The reaction Al* + Hacnac(g) → Al(acnac)* + H* (on O) (acnac = 4-iminopent-2-en-2-olate) at a top Al atom (originally bonded to 3 O) on bare α-Al2O3(0001) (1.37 nm² cell) was studied in ωB97M-V//r2SCAN+rVV10 (remark: not checked against measurements), where its reaction energy of the ligand's uptake equals -3.13 eV. The reaction Al(hfac)2* + F* + Hhfac(g) → Al(hfac)3* + HF(g) at the added Al atom (originally bonded to 5 F) on (01-12) face of α-AlF3 after addition of one AlF3 formula unit (1.92 nm² surface cell) was studied in r2SCAN+rVV10 (remark: not checked against measurements; a state may be metastable; crowded by its periodic images), where its reaction energy of the ligand's uptake equals -0.07 eV.